| Formula | Symmetry | Case | Theory | Remark | Result | measured |
|---|---|---|---|---|---|---|
| RbIn3I4 | Cmmm, #65 | - | r2SCAN meta-GGA | - | Debye temperature from elastic wave velocities 106.4 K | - |
| La5Nb2O12 | C2/m | +2.25% uniaxial strain along [100] | HSE06 hybrid DFT | - | calculated band gap Eg 0.00 eV | - |
| PbHg2ZnTe4 | R3m, #160 | - | optPBE-vdW | - | mean density of states in a window of roughly ±0.2 eV centred on EF 0.389 states/eV per atom | - |
| KCd2Hg2As3 | R-3m, #166 | - | r2SCAN meta-GGA | - | mean density of states in a window of roughly ±0.2 eV centred on EF 0.040 states/eV per atom | - |
| Li2ZnBr2I2 | P1, #1 | +1% uniaxial strain along [010] | GLLB-SC | - | hole effective mass mh* harmonically averaged over directions 1.346 m_e | - |
| La2ZrO2 | I4/mmm, #139 | - | DFT-LDA | - | mean density of states in a window of roughly ±0.2 eV centred on EF 1.562 states/eV per atom | - |
| RhCu7 | P-6m2, #187 | at 10 GPa | DFT (PBEsol) | - | mean density of states in a window of roughly ±0.2 eV centred on EF 0.383 states/eV per atom | - |
| C10H5ClSe3 | P-1 | - | RS-DDH | - | calculated band gap Eg 1.73 eV | - |
| cubic tin telluride | - | - | HSE12 | - | calculated band gap Eg 0.31 eV | band gap = 0.3 eV (0 K) |
| ordered Hg0.5Zn0.5Se | Ima2, #46 | - | HSE06 hybrid DFT | - | density 6.715 g/cm³; mean NN distance 2.523 Å; length of lattice vector a 8.402 Å; b 8.417 Å; c lattice constant 11.86 Å | - |
| ZnIn3AsTe4 | P1, #1 | - | r2SCAN meta-GGA | - | calculated band gap Eg 1.03 eV | - |
| Ti3Si4C7 | R3m | - | SOGGA | doubtful: it includes the strain energy of another functional's geometry | formation enthalpy -0.10 eV/atom | - |